DFT results

Within r²SCAN+SOC, a GaMg(11-20) slab in P-6m2 (6.3 Å thick film) is found to have a work function of 3.45 eV. Within r²SCAN+rVV10, an AlIn2P3(110) slab in Cmc21 (11.9 Å thick film) is found to have an electron affinity of 3.70 eV.